DFT (PBEsol) run on Fe5Sn in P-3m1, No. 164 finished: volume = 12.4 A^3/atom
r2SCAN+rVV10 run on W2N in P63/mmc, (10-10) surface finished: surface energy σ = 3.43 J/m2
DFT (r2SCAN) run on AcIr3Zn2 in P6/mmm, (21-32) surface finished: electron work function = 3.97 eV
Meep, on r2SCAN run on delafossite PdCrO2 finished: dense-line contrast of the mask = 98.8 %, mask-induced best-focus difference between two pitches = 6.3 nm